Q: What does Tersoff (force field) give for zinc-blende Si₀.₅Ge₀.₅ (-2% uniaxial strain along [111])?
A: The lowest optical-branch frequency at the BZ center (negative for an imaginary mode) is 449.6 cm⁻¹.

Task: estimate the MACE-MPA-0 (machine-learned potential) result for PdRuCo4Pt2 in P2/m.
Answer: lowest optical-branch frequency at the BZ center (negative for an imaginary mode) 47.15 cm⁻¹